Task: estimate the LAK on r2SCAN geometries result for an O atom (bonded to 2 In and 1 Zn at 1.91 to 2.10 Å) in glassy InGaZnO₄ (defect-free quenched configuration #1) (remark: such values missed their lab check; a learned potential made the glass).
Answer: C_Q (e²qQ/h) of ¹⁷O 5.06 MHz